DFT results

In6P4SbAs [C222] by DFT-LDA => shear modulus (Hill average) 29.55 GPa, Young's modulus (Hill average) 76.67 GPa, highest zone-centre vibration of the computed cell 325.1 cm⁻¹, energy of mixing from In3P2As and In3P2Sb in the I-4m2 structure 2.094 meV/atom, Poisson's ratio (Hill average) 0.297, Vickers hardness (empirical estimate) 4.462 GPa
Ta3W3Si2Ge [P-62m] by PET-OMat-S (machine-learned potential) => shear modulus (Hill average) 107.3 GPa, Young's modulus (Hill average) 278.4 GPa, elastic constant C11 378.6 GPa, elastic constant C12 168.0 GPa, elastic constant C13 170.7 GPa, elastic constant C33 293.6 GPa
LaYAg2 [Fm-3m] by PET-MAD-S 1.6 (machine-learned potential) => shear modulus (Hill average) 17.23 GPa, Young's modulus (Hill average) 46.73 GPa, elastic constant C11 69.94 GPa, elastic constant C12 46.20 GPa, elastic constant C44 22.13 GPa, Poisson's ratio (Hill average) 0.356
Sc5SiSe3S [Cm] by PET-MAD-S 1.6 (machine-learned potential) => shear modulus (Hill average) 54.52 GPa, Young's modulus (Hill average) 133.8 GPa, highest zone-centre vibration of the computed cell 387.8 cm⁻¹, energy of mixing from Sc5SiSe4 and Sc5SiS4 in the I4/m structure 7.468 meV/atom, Poisson's ratio (Hill average) 0.227, longitudinal speed of sound in a polycrystal 5.967 km/s
Mo4Cr3 [I4/mmm] by PET-OMat-S (machine-learned potential) => shear modulus (Hill average) 96.98 GPa, Young's modulus (Hill average) 255.7 GPa, elastic constant C11 409.1 GPa, elastic constant C12 137.2 GPa, elastic constant C13 150.4 GPa, elastic constant C33 413.3 GPa
Ca2Ag3In2 [C2/m] by PET-OMAD-S (machine-learned potential) => shear modulus (Hill average) 16.82 GPa, Young's modulus (Hill average) 45.66 GPa, Poisson's ratio (Hill average) 0.357, longitudinal speed of sound in a polycrystal 3.420 km/s, transverse speed of sound in a polycrystal 1.611 km/s, elastic Debye temperature 189.3 K
AgIrAu10 [P-1] by SevenNet-0 (machine-learned potential) => shear modulus (Hill average) 13.95 GPa, Young's modulus (Hill average) 40.43 GPa, highest zone-centre vibration of the computed cell 141.7 cm⁻¹, energy of mixing from IrAu5 and AgAu5 in the C2/m structure 14.41 meV/atom, Poisson's ratio (Hill average) 0.449, longitudinal speed of sound in a polycrystal 2.921 km/s
Ti2WCr3 [P4/mmm] by MACE-MPA-0 (machine-learned potential) => shear modulus (Hill average) 56.36 GPa, Young's modulus (Hill average) 154.1 GPa, elastic constant C11 345.4 GPa, elastic constant C12 128.8 GPa, elastic constant C13 117.3 GPa, elastic constant C33 318.7 GPa
Tl3InTe2 [Cm] by PET-OMAD-S (machine-learned potential) => shear modulus (Hill average) 9.07 GPa, Young's modulus (Hill average) 23.90 GPa, highest zone-centre vibration of the computed cell 116.1 cm⁻¹, energy of mixing from In2Te and Tl2Te in the P63/mmc structure 0.550 meV/atom, Poisson's ratio (Hill average) 0.318, longitudinal speed of sound in a polycrystal 2.031 km/s
SrSnF6 [Fm-3m] by DFT (PBEsol) => shear modulus (Hill average) 19.08 GPa, Young's modulus (Hill average) 50.87 GPa, elastic constant C11 133.7 GPa, elastic constant C12 9.32 GPa, elastic constant C44 6.14 GPa
La4SnPb3O4 [I4mm] by SevenNet-0 (machine-learned potential) => shear modulus (Hill average) 15.01 GPa, Young's modulus (Hill average) 41.03 GPa, highest zone-centre vibration of the computed cell 418.7 cm⁻¹, energy of mixing from LaSnO and LaPbO in the P4/nmm structure 6.404 meV/atom, Poisson's ratio (Hill average) 0.366, longitudinal speed of sound in a polycrystal 3.068 km/s
Ti2WRh [P4/mmm] by PET-OMat-S (machine-learned potential) => shear modulus (Hill average) 71.90 GPa, Young's modulus (Hill average) 191.6 GPa, elastic constant C11 270.9 GPa, elastic constant C12 169.6 GPa, elastic constant C13 130.8 GPa, elastic constant C33 309.0 GPa